Simulation summary

* LiYCr2O8 in I-4m2: r²SCAN electron effective mass m_n* (density of states) 1.2 m_0, effective density of states at the conduction band edge at 300 K 3.4e+19 cm⁻³, energy separation to the next conduction band 0.41 eV, hole eff. mass 4.8 m_0, density of states effective mass of holes 5.7 m_0, effective density of states at the valence band edge at 300 K 3.4e+20 cm⁻³
* Cr2TiO5 in Cmcm: r2SCAN+U electron effective mass m_n* (density of states) 2.1 m_0, effective density of states at the conduction band edge at 300 K 7.7e+19 cm⁻³, ΔE to next CB (same spin) 0.06 eV, energy offset to the CBM of the other spin channel 0.08 eV, hole eff. mass 1.2 m_0, density of states effective mass of holes 1.1 m_0
* orthorhombic EuScO3: r²SCAN electron effective mass m_n* (density of states) 14 m_0, effective density of states at the conduction band edge at 300 K 1.3e+21 cm⁻³, ΔE to next CB (same spin) 0.00 eV, energy offset to the CBM of the other spin channel 3.88 eV, hole eff. mass 4.2 m_0, density of states effective mass of holes 4.3 m_0
* C18H18ClFeN in P-1: r2SCAN+rVV10 electron effective mass m_n* (density of states) 11 m_0, effective density of states at the conduction band edge at 300 K 9.3e+20 cm⁻³, energy separation to the next conduction band 0.05 eV, density of states effective mass of holes 26 m_0, effective density of states at the valence band edge at 300 K 3.4e+21 cm⁻³, energy spacing of the two uppermost valence bands 0.00 eV
* Na3MgIr2O6 in C2/m: r²SCAN electron effective mass m_n* (density of states) 16 m_0, effective density of states at the conduction band edge at 300 K 1.6e+21 cm⁻³, ΔE to next CB (same spin) 1.79 eV, hole eff. mass 13 m_0, density of states effective mass of holes 20 m_0, effective density of states at the valence band edge at 300 K 2.2e+21 cm⁻³
* AgCuSe in Pnma: r²SCAN electron effective mass m_n* (density of states) 0.57 m_0, effective density of states at the conduction band edge at 300 K 1.1e+19 cm⁻³, energy separation to the next conduction band 0.94 eV, hole eff. mass 0.69 m_0, density of states effective mass of holes 2.3 m_0, effective density of states at the valence band edge at 300 K 8.7e+19 cm⁻³
* VO2 in C2/m: r2SCAN+U electron effective mass m_n* (density of states) 1.8 m_0, effective density of states at the conduction band edge at 300 K 6.3e+19 cm⁻³, ΔE to next CB (same spin) 0.30 eV, energy offset to the CBM of the other spin channel 0.72 eV, hole eff. mass 1.3 m_0, density of states effective mass of holes 1.0 m_0
* FrPmSe2 in R-3m: r2SCAN+rVV10 electron effective mass m_n* (density of states) 1.2 m_0, effective density of states at the conduction band edge at 300 K 3.2e+19 cm⁻³, energy separation to the next conduction band 2.05 eV, hole eff. mass 0.84 m_0, density of states effective mass of holes 1.7 m_0, effective density of states at the valence band edge at 300 K 5.6e+19 cm⁻³
* Na5LiCl6 in C2/m: r²SCAN electron effective mass m_n* (density of states) 0.42 m_0, effective density of states at the conduction band edge at 300 K 6.8e+18 cm⁻³, energy separation to the next conduction band 1.67 eV, hole eff. mass 3.0 m_0, density of states effective mass of holes 6.5 m_0, effective density of states at the valence band edge at 300 K 4.2e+20 cm⁻³
* alpha-FeMoO4 in C2/m: r2SCAN+U electron effective mass m_n* (density of states) 7.4 m_0, effective density of states at the conduction band edge at 300 K 5.1e+20 cm⁻³, ΔE to next CB (same spin) 0.00 eV, hole eff. mass 12 m_0, density of states effective mass of holes 6.4 m_0, effective density of states at the valence band edge at 300 K 4.1e+20 cm⁻³
* Li2PbCeSe4 in P2/m: r²SCAN electron effective mass m_n* (density of states) 28 m_0, effective density of states at the conduction band edge at 300 K 3.7e+21 cm⁻³, energy separation to the next conduction band 0.00 eV, hole eff. mass 0.87 m_0, density of states effective mass of holes 2.3 m_0, effective density of states at the valence band edge at 300 K 8.9e+19 cm⁻³
* RbHgAuS2 in P2/c: r2SCAN+rVV10 electron effective mass m_n* (density of states) 0.96 m_0, effective density of states at the conduction band edge at 300 K 2.4e+19 cm⁻³, energy separation to the next conduction band 0.21 eV, hole eff. mass 0.84 m_0, density of states effective mass of holes 0.84 m_0, effective density of states at the valence band edge at 300 K 1.9e+19 cm⁻³